DFT results

formula & space group & case & method & remark & result & measured \\
\hline
clinoenstatite (MgSiO3) & P21/c & neutral Si vacancy, site 4e at 0.46 0.16 0.25, Si-rich & DFT (r2SCAN) & - & E$_{form}$ 13.03 eV & - \\
Ta$_{3}$LaO$_{9}$ & C2/m, No. 12 & tantalum vacancy defect (Vac$_\text{Ta}$), Wyckoff site 4i, x = 0.42, y = 0, z = 0.26 & r2SCAN with HSE06 band edges & further charges may be stable & N$_{unpaired}$ (q = +3) 0.00; N$_{unpaired}$ (q = +2) 1; N$_{unpaired}$ (q = -1) 2; N$_{unpaired}$ (q = -5) 0.00 & - \\
CdCu$_{2}$GeSe$_{2}$S$_{2}$ & Fmm2, No. 42 & germanium vacancy defect (Vac$_\text{Ge}$) & hybrid DFT (HSE06) & - & (+2/+1) CTL above the VBM 0.39 eV; (+2/+1) CTL below the CBM 0.83 eV; (-1/-2) CTL above the VBM 0.86 eV; (-1/-2) CTL below the CBM 0.36 eV & - \\
(Ni$_{0.25}$Co$_{0.75}$)$_{2}$GeO$_{4}$ & Fd$\bar{3}$m, No. 227 & statistically disordered mixed crystal & r2SCAN+U & - & site-averaged size of the atomic-sphere spin moment on cobalt 2.61 μB; site-averaged size of the atomic-sphere spin moment on nickel 1.70 μB; site-averaged size of the atomic-sphere spin moment on oxygen 0.11 μB & - \\
alpha-Cu$_{2}$P$_{2}$O$_{7}$ & C2/c, No. 15 & (110) surface plane, terminated by 3 O, with Cu beneath, from the bulk band edges & DFT (r2SCAN) & - & electron affinity χ 5.20 eV & - \\
Ba2BiInSe5 & Cmc21 & neutral In vacancy, In-rich & r2SCAN+rVV10 & - & E$_{form}$ 3.95 eV & - \\
Ca$_{0.6}$Sr$_{0.4}$Ni$_{4}$O$_{8}$ & R$\bar{3}$m, No. 166 & statistically disordered mixed crystal & r2SCAN+U & - & E$_{form}$ -1.26 eV/atom & - \\
Bi1.75Fe0.25S3 & P1 & random alloy & hybrid DFT (HSE06) & The cell didn't keep the structure that is given, since its atoms moved up to 1.2 Å from their sites, so its values are those of a distorted form & calculated bandgap energy 1.62 eV & - \\
Zr0.5Hf0.5CuSi2 & P4/nmm & random alloy & DFT (r2SCAN) & - & mean Zr–Cu NN distance 3.02 Å; mean Zr–Si NN distance 2.78 Å; mean Hf–Cu NN distance 3.01 Å; mean Hf–Si NN distance 2.77 Å & - \\
low-pressure Mg$_{3}$BN$_{3}$ & - & - & DFT (r2SCAN) & - & hull distance 16 meV atom⁻¹; cohesive energy 4.71 eV/atom; density 2.41 g/cm³ & density 2.39 g/cm³ (hexagonal, Mg3BN3(I), low-pressure phase) \\
C$_{9}$H$_{7}$NO$_{4}$Zn & C2/c, No. 15 & nitrogen vacancy defect (Vac$_\text{N}$) & DD-RSH-CAM & - & (+1/0) CTL above the VBM 1.54 eV; (+1/0) CTL below the CBM 4.85 eV; (0/-1) CTL above the VBM 4.26 eV; (0/-1) CTL below the CBM 2.13 eV & - \\
NbMg$_{2}$N$_{3}$ & C2/c, No. 15 & niobium-site tungsten (W$_\text{Nb}$) & r2SCAN with HSE06 band edges & further charges may be stable & N$_{unpaired}$ (q = +1) 0.00; N$_{unpaired}$ (q = 0) 1 & - \\